compound, space group, system, theory, result
Rh3V2O10, P21/c, -, r2SCAN meta-GGA, shear modulus 56 GPa; Young's modulus 146 GPa
NbAl2C3, P-3m1, -, r2SCAN+rVV10, density 4.53 g/cm³; energy above competing phases 163 meV/atom; cohesive energy 6.42 eV/atom; states at Fermi level 0.32 per eV per atom
CsRb2Ag3Bi2, R-3m, -, r2SCAN meta-GGA, net magnetic moment 0.0 μB per atom
Cu6W4O15, C2/m, -, HSE06 hybrid DFT, formation energy -1.5 eV per atom
AgMn2AlTe4, P-4m2, (114) surface plane, r2SCAN+rVV10, surface energy 0.6 J/m²
BiCu4O3, Cc, -, r2SCAN+rVV10, calculated band gap 0.0 eV
Ca2Ag2SiO5, C2, treated as non-magnetic, r2SCAN meta-GGA, calculated band gap 0.6 eV
Ta2NbCo9, P-3m1, (10-11) surface, r2SCAN meta-GGA, work function 4.5 eV